Calculated properties

According to the Boltzmann equation for a metal (r²SCAN, scaled by Ziman's formula, with PBEsol's spin-orbit correction), Hf3ZrN4 (P63/mmc) has a Ziman resistivity ρ<sub>e</sub>-ph at T = 77 K (r²SCAN plus SOC correction, if any) of 6.60 μΩ·cm.
At the the Boltzmann equation for a metal (r²SCAN, scaled by Ziman's formula, with PBEsol's spin-orbit correction) level, HfTaZnGa<sub>4</sub>Si (Pmm2) (spin-orbit: if heavy) shows a Ziman resistivity ρ<sub>e</sub>-ph at T = 77 K (r²SCAN plus SOC correction, if any) of 2.17 μΩ·cm.